DFT results

Ge1 Si2 (P-3m1), ε_biax = +2.4% in the (0001) plane
functional: Tersoff (force field)
volume: 21.6 Å^3/atom

Be2 Cl1 N2 Y1 (P-6m2), ε_biax = -1.6% in the (0001) plane
functional: HSE06@PBE
calculated energy band gap: 2.04 eV

Cl6 Ge1 K2 Sn1 (P4/mmm), P = 8 GPa
functional: GGA-PBEsol
volume: 24.8 Å^3/atom

Bi1 S3 Sb1, 2D sheet
functional: RPBE
remark: doubtful
E_vac − E_VBM: 6.21 eV

α-ThSi2-type CaSi2
functional: LAK
calculated energy band gap: 0.00 eV
observed: band gap 0 eV (α-ThSi2 type, a metal, no gap)

SiSn (R-3m)
functional: GGA-PBEsol
formation enthalpy: 0.22 eV/atom

Hf3 N6 Nb2 Ti1 (C2/m), uniaxially strained by -1.5% along [001]
functional: GGA-PBEsol
density of states within about 0.4 eV of the Fermi energy: 0.357 states/eV per atom

SnSiGe2 (R3m)
functional: GFN1-xTB (tight binding)
volume: 25.3 Å^3/atom

Ba2SrTi3O9 (P4/mmm), +1% uniaxial strain along [001], other dimensions held
functional: HSE
calculated smallest direct gap: 3.308 eV

Ta3VO10 (Pm), +1.5% biaxial strain in the (001) plane
functional: PET-MAD-S 1.6 (machine-learned potential)
volume: 13.6 Å^3/atom

Sb4 Sc1 Y1 (Amm2), ε_biax = -2.4% in the (100) plane
functional: GGA-PBE
calculated energy band gap: 0.00 eV

As1 In4 Sb3 (P-4m2)
functional: PBE+D3(BJ)
lowest ω_opt(Γ) (< 0 if imaginary): 36.37 cm^-1

B2 Co1 Fe1 Pd2 (Fmm2)
functional: GGA-PBEsol
magnetization M: 0.56 μB per atom

Cd1 Cl4 Mg1, 2D sheet
functional: LDA
E_vac − E_VBM: 8.21 eV

Nb1 O4 V1 (Cmmm), ferromagnetic (001) sheets with alternating magnetization
functional: r²SCAN
remark: doubtful
density of states within about 0.4 eV of the Fermi energy: 0.441 states/eV per atom

Bi1 Ga2 In1 O6 (R3)
functional: SevenNet-l3i5 (machine-learned potential)
volume: 12.3 Å^3/atom